Simulation summary

Compound & Space group & Case & Functional & Remark & Result \\
\hline
gas-phase reaction Si(NEt2)4 + H2S → Si(NEt2)3(SH) + HNEt2 & - & - & ωB97M-V//PBE0-D3(BJ) & not checked against measurements; the barrier from the reactants' complex may be much higher & enthalpy of activation, ΔH‡, at T = 298 K for a single step, with separated reactants as the zero of enthalpy 175.6 kJ mol⁻¹; G$_{TS}$ − ΣG(separated reactants) at 298 K and 1 bar, one step 229 kJ mol⁻¹; G$_{TS}$ − ΣG(separated reactants) at 500 K and 1 bar, one step 264 kJ mol⁻¹; G$_{TS}$ − ΣG(separated reactants) at 700 K and 1 bar, one step 298 kJ mol⁻¹ \\
orthorhombic CuSe$_2$ & Pnnm & r²SCAN meta-GGA geometry, axes labelled b, a, c from longest to shortest & HSE06 + Boltzmann transport with a constant mean free path & the same calculation in r2SCAN missed its lab check & apparent carrier concentration from the magnitude of the mean Hall coefficient at 295 K 2.88 ×10²² cm⁻³; carrier Hall mobility normalised to a mean free path of 1 nm at 295 K 1.60 cm²/Vs \\
CHF$_3$ on a Si(100)-(2×1) slab whose dimer atoms each carry one Cl & - & 0.85 intact molecules per nm² & rev-vdW-DF2//r2SCAN+rVV10 & not checked against measurements & energy of adsorption, negative when adsorption is favorable -0.14 eV \\
low-density amorphous InGaZnO$_4$ (4.75 g/cm³) & - & O atom (bonded to 2 In and 1 Ga; 3.35 Å from the defect) at interstitial H (charge +1; as a hydroxyl; nearest metals In at 2.7 Å, In at 2.8 Å, Zn at 2.9 Å, In at 3.2 Å and In at 3.6 Å) & r2SCAN meta-GGA & not checked against measurements; a learned potential made the glass; includes a lasting rearrangement of the glass; without the cell's charged background, about 0.2 eV higher per unit of positive charge; with the core hole its sign may differ & initial-state chemical shift of the O 1s binding energy from its mean in the defect-free film 0.09 eV; initial-state O 1s core-level shift (CLS) from the same atom's binding energy in the pristine structure 0.10 eV \\
monoclinic Mo$_2$As$_3$ & C2/m & r2SCAN-relaxed structure, b < c < a & HSE06 + Boltzmann transport with a constant mean free path & the same calculation in r2SCAN missed its lab check; so anisotropic that a polycrystal's value can lie far from the mean & apparent carrier concentration from the magnitude of the mean Hall coefficient at 295 K 0.706 ×10²² cm⁻³; carrier Hall mobility normalised to a mean free path of 1 nm at 295 K 2.01 cm²/Vs \\
isolated neutral O–Cs atom pair & - & lowest electronic state found, interaction energy divided by the bare nuclear Coulomb repulsion & scalar-relativistic r2SCAN & not checked against measurements & ratio of the interatomic potential to the unscreened nuclear Coulomb repulsion at 0.2 Å 0.252; ratio of the interatomic potential to the unscreened nuclear Coulomb repulsion at 0.25 Å 0.194; ratio of the interatomic potential to the unscreened nuclear Coulomb repulsion at 0.3 Å 0.154; ratio of the interatomic potential to the unscreened nuclear Coulomb repulsion at 0.35 Å 0.125; ratio of the interatomic potential to the unscreened nuclear Coulomb repulsion at 0.4 Å 0.103; ratio of the interatomic potential to the unscreened nuclear Coulomb repulsion at 0.45 Å 0.0838 \\
Ga$_2$O$_3$(010) (β phase, bare surface) & - & reaction Ga(tfac)2* + Htfac(g) → Ga(tfac)3* + H* (on O) (tfac = trifluoroacetylacetonate) at a top Ga atom (originally bonded to 3 O), 1.37 nm² supercell & ωB97M-V//r2SCAN+rVV10 & not checked against measurements; a state may be metastable; crowded by its periodic images; the surface is metastable, as it has a lower form & ΔE$_{uptake}$ of the ligand -2.47 eV \\
tetragonal LiRh$_2$Si$_2$ & P4/mbm & relaxed using the r2SCAN functional & GGA-PBEsol & - & average carrier speed at the Fermi level 6.63 ×10⁵ m/s \\
Rh growth on Rh(211) by thermal ALD with alternating pulses of Rh(acac)3 and SiH$_4$ & - & doses: 10 Pa for 2 s then 100 Pa for 10 s, with 5 s purges, acac: acetylacetonate & a mean-field microkinetic model on RPBE//rev-vdW-DF2 (worse than guessing on published processes) & this model missed its lab check; every site acts as a step edge in the model; the model has no sink for the precursor's carbon, so any that stays limits growth; saturation is unsure, as dense layers rebuild the surface; no growth of Rh, with solid Rh3Si4 favoured; that may be false, as this functional puts deposition too far uphill & net number of Rh atoms deposited per unit area per cycle at 200 °C 0.00 atoms/nm²; net number of Rh atoms deposited per unit area per cycle at 300 °C 0.00 atoms/nm² \\
the reaction SiF2I* → SiF2* + I* on Si/Ti-terminated C54-TiSi2(131) (axes a < b < c) & - & - & r2SCAN+rVV10//rev-vdW-DF2 & the same calculation in rev-vdW-DF2 missed its lab check & reaction barrier measured from the adsorbed reactant 0.05 eV \\
H-covered AlN(0001) with a 2×2 N-adatom reconstruction & - & reaction NH2(g) + H* → NH3(g) (abstraction by a radical) at a surface N adatom, 1.00 nm² supercell & RPBE//r2SCAN+rVV10 & r2SCAN+rVV10 missed its lab check on barriers; no saddle was found; the barrier may be largely the molecule's release from another site; the surface has already gained unpaired spins & energy barrier measured from the adsorbed state 1.65 eV \\
amorphous In-Ga-Zn oxide (In:Ga:Zn = 1:4:1) & - & O atom (bonded to 3 Ga; 3.14 Å from the defect) at an O vacancy holding one H (charge +1; as H on metal; the missing O was bonded to 1 In and 2 Ga; nearest metals Ga at 1.9 Å, In at 2.5 Å, Ga at 2.9 Å, Ga at 2.9 Å and Ga at 3.3 Å) & LAK on r2SCAN geometries & such values missed their lab check; a learned potential made the glass & ¹⁷O NMR quadrupolar coupling parameter C_Q 4.61 MHz \\